We ran r2SCAN on an O atom (bonded to 2 In and 1 Zn; 3.76 Å from the defect) at interstitial H (charge -1; as a hydroxyl; nearest metals Ga at 2.3 Å, Ga at 2.6 Å, In at 2.9 Å, Ga at 2.9 Å and Zn at 3.0 Å) in amorphous InGaZnO4 (cooled at 270 K/ps) (remark: not checked against measurements; a learned potential made the glass; metals trap two of the electrons, and in HSE06 such forms are almost never as stable as charge +1; includes a lasting rearrangement of the glass; without the cell's charged background, about 0.2 eV higher per unit of positive charge; with the core hole its sign may differ) and found that its initial-state O 1s core-level binding energy shift relative to the O average in the defect-free film is -0.74 eV and its initial-state chemical shift of the O 1s XPS binding energy from the same atom's defect-free value is -0.22 eV.
When the reaction O-InMe2* + O3 → O-InMe(CH2-OOOH)* (oxidant's insertion; following O-H* + InMe3 → O-InMe2* + CH4; the grafted In is bonded to one O and one OH of the surface) on low-cristobalite SiO2(101) with 4.9 single silanol groups per square nanometre (periodic surface cell, 1.63 nm²) is calculated with rev-vdW-DF2//r2SCAN+rVV10 (remark: not checked against measurements), the overall reaction energy, from the separated reactants to the product is -1.81 eV and the best-site reaction energy, separated reactants to product (best of the sites found) is -2.10 eV.
When ZnEt2 adsorbed on chlorinated rutile TiO2(110), with 2.6 terminal Cl and 2.6 bridging Cl per nm² (molecularly adsorbed at 0.87 per nm²) is calculated with rev-vdW-DF2//r2SCAN+rVV10 (remark: not checked against measurements; depends on the slab's thickness; at best metastable, as a reacted form is lower in r2SCAN+rVV10), the electronic adsorption energy ΔE_ads, exothermic negative is -0.83 eV.
We ran ωB97M-V//r2SCAN+rVV10 on HCl adsorbed on bare α-MoO3(010) (coverage 0.77 per nm², intact) (remark: not checked against measurements) and found that its electronic adsorption energy ΔE_ads, exothermic negative is -0.17 eV.
We ran binary-encounter-Bethe (BEB) theory on Hartree-Fock orbitals with an ωB97M-V threshold on gaseous InFBr (name: bromofluoroindium) (remark: not checked against measurements) and found that its total electron-impact ionization cross section Q_ion(70 eV) is 8.40 Å², its total electron-impact ionization cross section Q_ion(100 eV) is 8.28 Å², its total electron-impact ionization cross section Q_ion(200 eV) is 6.85 Å², its total electron-impact ionization cross section Q_ion(500 eV) is 4.24 Å² and its total electron-impact ionization cross section Q_ion(1000 eV) is 2.64 Å².
When a slab model of the orthorhombic Pca21 HfO2 (101) surface (free-standing, 4 cation layers) (polar axis ∥ c, H2O adsorbed on both sides (3 per side per 36 Å² cell), the positive side losing 1 H⁺ per cell to the negative side) is calculated with r2SCAN+rVV10 (remark: not checked against measurements), the interlayer separation Δz between cation planes 1 and 2 (plane 1 at the positive polar surface) is 1.679 angstrom, the interlayer separation Δz between cation planes 2 and 3 (plane 1 at the positive polar surface) is 1.874 angstrom and the interlayer separation Δz between cation planes 3 and 4 (plane 1 at the positive polar surface) is 1.784 angstrom.
When the gas-phase protolysis Ni(CH2CHCH2)Cp + HCl → Ni(CH2CHCH2)Cl + CpH is calculated with ωB97X-D3(BJ), the reacting Ni-C bond length in reactant 1 is 2.08 angstrom, the Ni–C Mayer bond order in the first reactant (reacting bond) is 1.74, the Hirshfeld partial charge on the Ni atom of the first reactant is 0.10 e, the length of the hydrogen–chlorine bond that reacts in the second reactant is 1.28 angstrom and the Mayer bond order (MBO) of the reactive H–Cl bond in the second reactant is 0.99.
We ran r2SCAN on interstitial C in beta-Si3N4 (space group P63/m) (net spin 1 μB at charge +1 and 2 μB at charge 0, in a metastable form at charge +1) (remark: a lower electronic state was found; the carrier changes its orbital on the way; one vibration describes it poorly; from an extrapolated curve; such barriers missed their lab check, and real ones can be far lower) and found that its nonradiative electron capture barrier in the Marcus approximation, charge state +1 before capture is 0.70 eV, its classical hole capture barrier at charge 0 from the configuration coordinate diagram is 0.55 eV and its Marcus-theory energy barrier to hole capture, initial charge 0 is 0.36 eV.
When Ru(C2H5)(ad) + H(ad) → Ru(ad) + C2H6(ad) on Ru(10-15) is calculated with RPBE//rev-vdW-DF2, the activation energy relative to the separately adsorbed reactants is 1.05 eV.
We ran r2SCAN on a Se_Si-O_i pair in diamond cubic Si (space group Fd-3m, #227) (charge +2, Cs symmetry, local vibrational mode: the 2nd highest of 2, mostly of atoms other than the defect's O) and found that its harmonic wavenumber shift Δν on substituting ¹⁸O for ¹⁶O at the defect's oxygen site is -3.0 cm⁻¹.
We ran HSE06 on an O_N-Vac_Al pair in 2H-AlN (charge +1, spin 3/2, about Cs symmetry, nucleus: Al with 4 N at 1.87 to 1.88 Å, 1.88 Å from the atom with the most spin, mean of 2 alike, the higher in isotropic coupling's size of 2 such) (remark: a state with opposed spins is lower; the ground state is unsure; the sign means little, as η is near 1) and found that its quadrupole coupling constant CQ(²⁷Al) is -2.80 MHz and its asymmetry parameter η is 0.93.
We ran LAK on r2SCAN geometries on an O atom (bonded to 2 In, 1 Ga and 1 Zn; 3.27 Å from the defect) at an O vacancy holding two H (charge +2; as one H on metal and a hydroxyl; the missing O was bonded to 1 In, 1 Ga and 1 Zn; nearest metals Ga at 1.8 Å, Zn at 2.1 Å, In at 2.1 Å, Ga at 3.0 Å and Zn at 3.6 Å) in amorphous multicomponent oxide with In, Ga and Zn cations in a mole ratio of 2:1:1 (remark: such values missed their lab check; a learned potential made the glass; includes a lasting rearrangement of the glass) and found that its ¹⁷O NMR quadrupolar coupling parameter C_Q is 2.82 MHz.
When an N atom (bonded to 2 Si at 1.60 to 1.62 Å with an angle of 144°; 2.8 Å from the defect's centre; 3.5 Å into the amorphous Si3N4 from the interface at the Ga face (0001) of GaN) at an N vacancy (charge -1; 5.1 Å into the amorphous Si3N4 from the interface at the Ga face (0001) of GaN) in a stack of GaN/Si3N4 heterostructure formed on the polar surfaces of GaN is calculated with HSE06 ΔSCF (remark: atoms' shifts narrowly missed their lab check; one small model of the interface; includes a wider rearrangement of the stack; includes this model's interface dipole), the N 1s binding energy shift referenced to the average in the interior of defect-free GaN is -2.50 eV.
When gaseous BCl2(O2CH) is calculated with PBE0-D3(BJ), the B-Cl bond distance, center to ligand is 1.742 angstrom, the min. d(B-O) (central atom–ligand) is 1.365 angstrom, the longest B–O distance from central atom to ligand is 2.923 angstrom, the IAO atomic charge at the B centre is 0.36 e and the net Bader charge on the B center is 2.19 e.
We ran PBEsol on a CsCl-type RuAl bicrystal with Sn-for-Al substitution at its Σ5 (310)[001] symmetric tilt boundary (1.18 solutes per nm² of boundary) (remark: not checked against measurements) and found that its E_seg (best site, relative to the matching site in bulk RuAl, negative if bound) is -0.14 eV.
We ran r2SCAN-D4//ωB97X-D3(BJ) on the gas-phase dissociation SnF4(py) → SnF4 + pyridine (py: pyridine) (remark: not checked against measurements) and found that its BDE(0 K) is 1.36 eV.
When InAs (F-43m) with Zn on 3.12% of the In sites (5.6×10²⁰ cm⁻³) (periodic array of neutral dopants, at the undoped r2SCAN+rVV10 lattice, no spin-orbit coupling) is calculated with LAK on r2SCAN geometries (remark: not checked against measurements), the εv − εF for the undoped host with a jellium background at matched hole concentration is 0.175 eV.
We ran r2SCAN+rVV10 on an individual Cu adatom on W(110) at +3% (tensile) in-plane biaxial strain (remark: this method missed its lab check on metal adatoms) and found that its Eb of the adatom relative to the free atom (negative = bound) is -3.999 eV.
When the vapor-phase conversion of TiBr4 and SiH2I2 into TiBr3I and SiH2BrI by exchange of ligands is calculated with ωB97X-D3(BJ), the entropy of the singlet transition state relative to the separated reactants at 298 K and 1 bar is -172.8 J/(mol K) and the vibrational zero-point component of Δ‡H on the singlet PES referenced to the separated reactants is 2.3 kJ/mol.
We ran CCSD(T) with measured sublimation enthalpies on the reaction Ir(EtCp)(cod)(g) + 67/4 O2(g) → Ir(s) + 15 CO2(g) + 7 H2(g) + 7/2 H2O(g) (cod: 1,5-cyclooctadiene) and found that its ΔH_298K for the reaction is -71.72 eV.
When Pd at the Σ13 (320) symmetric tilt grain boundary about [001] in fcc Cu (solute concentration at the boundary of 1 atom/0.69 nm²) is calculated with RPBE (remark: the same calculation in r2SCAN missed its lab check), the segregation energy at the preferred site with respect to the substitutional position in bulk Cu (negative = exothermic) is -0.28 eV.
We ran r2SCAN on an O atom (neighbours Ga at 1.84 Å (which has 3 O), In at 2.09 Å (5 O), In at 2.15 Å (6 O); 3.53 Å from the defect) at an O vacancy holding one H (charge 0; as H on metal; the missing O was bonded to 1 In and 2 Ga; nearest metals Ga at 1.9 Å, In at 1.9 Å, Ga at 2.1 Å, Ga at 3.1 Å and Ga at 3.6 Å) in amorphous In-Ga-Zn oxide (In:Ga:Zn = 2:3:1) (remark: a learned potential made the glass; this form is never the stable one in HSE06) and found that its s-projected atomic spin population (PAW sphere) is 0.004 electrons and its p component of the local spin magnetization in the PAW sphere is 0.057 electrons.
We ran scalar-relativistic PBE0 on the isolated neutral Zr–Pt diatomic system (lowest state found, referenced to the free atoms) (remark: not checked against measurements; lacks spin-orbit coupling, which matters here) and found that its energy relative to the separated atoms at R = 1.8 Å is -0.821 eV and its energy relative to the separated atoms at R = 2 Å is -4.161 eV.
When one Kr atom in amorphous hydrogenated silicon carbonitride (a-SiCN:H) containing 39 at.% hydrogen (Si36N22C28H54 model) (at the diffusion bottleneck of one supercell, ring containing 13 Si, 10 C and 3 N, centred 1.66 Å from the nearest atom of the undistorted network, closest approach Kr···H 2.51 Å) is calculated with r2SCAN+rVV10 (remark: not checked against measurements; the glass is a bond-switching model), the ETS − E_gas for permeation (TS: highest point of the easiest path through the glass, gas: free-gas reference state) is 0.92 eV, the migration barrier from the lowest-energy site to the highest saddle point on the most favorable path through the glass is 1.18 eV and the permeation-barrier zero-point correction ΔE_ZPE is 0.02 eV.
When the gas-phase dissociative electron attachment e⁻ + Au(PMe3) → Au⁻ + PMe3 is calculated with B2GP-PLYP-D3(BJ)//ωB97X-D3(BJ) (remark: not checked against measurements), the thermodynamic energy threshold E_thr at 0 K is -0.66 eV.
When S_As at the As core of the 30° Shockley partial dislocation in gallium arsenide GaAs (space group F-43m, #216) (Burgers vector 1/6⟨112⟩, line along ⟨110⟩, glide plane (111), core structure: glide set, with its core atoms paired along the line, one defect per 16.0 Å of line) is calculated with HSE06 on r2SCAN geometries (remark: the same calculation in r2SCAN missed its lab check in Si; includes the potential of a charged line, which depends on the cell), the dislocation binding energy with the Fermi level at the middle of the band gap, positive if attractive, defect charge +1 in the bulk and -1 at the dislocation core is 0.81 eV and the dislocation binding energy of the defect with charge +1, positive if attractive is 0.10 eV.
We ran transition-state theory on r2SCAN+rVV10 on the reaction MoO2Cl2 → MoO2Cl* + Cl* at a full inhibitor layer of 1,2,4-triazole (bound by triazole → C2H3N3*; 2.6 per nm²) on bare Mo(110) (1.54 nm² cell, gas at 10 Pa) (remark: not checked against measurements; with estimated vibrations) and found that its Arrhenius activation energy at 400 °C, relative to the adsorbed state is 1.41 eV, its log10 of the forward prefactor in s⁻¹ at 400 °C, with the adsorbed state as the initial state is 13.2, its lg(k/s⁻¹) for the reaction starting from the adsorbed state, 400 °C is 2.7, its log10(k_rev/s⁻¹) at 400 °C is 1.6 and its log10(forward TOF / s⁻¹) at 400 °C, without the back reaction is 2.7.
When an adlayer of CH3CH(CH2)CH3 on Al-terminated γ-TiAl(110) (1.37 nm² cell) is calculated with rev-vdW-DF2 (remark: the surface itself rearranges), the Φ at 1.5 adsorbates per nm² is 3.89 eV, the adsorbate Bader charge, averaged over the adlayer, at 1.5 adsorbates/nm² is -0.86 e, the Φ at 2.2 adsorbates per nm² is 4.01 eV, the adsorbate Bader charge, averaged over the adlayer, at 2.2 adsorbates/nm² is -0.82 e, the Φ at 2.9 adsorbates per nm² is 4.09 eV and the adsorbate Bader charge, averaged over the adlayer, at 2.9 adsorbates/nm² is -0.79 e.
We ran transition-state theory on optB88-vdW//r2SCAN+rVV10 on the reaction [C6H6N]* + Ru(EtCp)2 → EtCp* + [C6H6N]Ru(EtCp) (Ru(EtCp)2 = bis(ethylcyclopentadienyl)ruthenium) at a full inhibitor layer of aniline (bound by aniline + OH* → C6H6N* + H2O; 4.5 per nm²) on amorphous Al2O3 with 7.2 OH/nm² (1.11 nm² supercell, gas pressure 10 Pa) (remark: not checked against measurements; a surface atom is drawn up, over an unknown barrier; an inhibitor lifts off the surface, over an unknown barrier; from a constrained structure, not a true saddle; one patch of a glass that a learned potential made; the slab has a lower form; with estimated vibrations) and found that its Arrhenius activation energy at 250 °C, relative to the adsorbed state is 5.73 eV, its lg(k/s⁻¹) for the reaction starting from the adsorbed state, 250 °C is -43.3 and its log10 γ (γ = reaction probability per collision) at 250 °C is -54.2.
When an O atom (bonded to 3 Ga; 2.99 Å from the defect) at an O vacancy (charge 0; the missing O was bonded to 3 Ga; nearest metals Ga at 1.3 Å, Ga at 1.7 Å, Ga at 2.4 Å, Ga at 3.3 Å and Ga at 3.7 Å) in amorphous Ga2O3 is calculated with HSE06 on r2SCAN geometries (remark: such values missed their lab check; a learned potential made the glass), the ¹⁷O NMR quadrupolar coupling parameter C_Q is 4.52 MHz.
When adsorbed Mo cluster of size n = 6 on an isolated MoS2 monolayer with a 1/16 fraction of S vacancies in its top S plane (lowest-energy structure found, unreacted with the surface) is calculated with PBEsol (remark: the same calculation in r2SCAN+rVV10 missed its lab check; each separated part has a vacancy of its own; rests on an intact structure that is metastable against reacting with the surface), the energy to split into supported clusters of 4 and 2 atoms is 1.25 eV and the energy to split into supported clusters of 3 and 3 atoms is 2.33 eV.
We ran RPBE//rev-vdW-DF2 on the reaction Ti(N(CH3)2)2(NH)Cl* → Ti(N(CH3)2)2(NH)* + Cl* on N/Ti-terminated TiN(100) and found that its activation barrier relative to the adsorbed reactant is 0.87 eV.